Computed values

* amorphous InGaZnO4 of low density (5.53 g/cm³), O atom (bonded to 3 In and 1 Zn at 2.02 to 2.19 Å), defect-free, quenched sample 2: HSE06 on r2SCAN geometries (remark: such values missed their lab check; a learned potential made the glass) ¹⁷O QCC (C_Q) -2.40 MHz